Q: What does PBE+D3(BJ) give for ordered InTe0.25Se0.5S0.25 [P3m1, trigonal] (remark: doubtful: the gap is so narrow that the bands may be inverted)?
A: The average electron effective mass is 0.06 mₑ.

Q: What does SevenNet-l3i5+D3(BJ) (machine-learned potential) give for Al4As3Sb [Cm] (-0.5% biaxial strain in the (010) plane)?
A: The V/N is 24.4 Å³/atom.